BaSrZrSnO6 (I-4)
functional: r2SCAN
remark: doubtful: the cell and its end members may not have kept one structure
mixing enthalpy with respect to I4/m Sr₂ZrSnO₆ and I4/m Ba₂ZrSnO₆: 10.18 meV/atom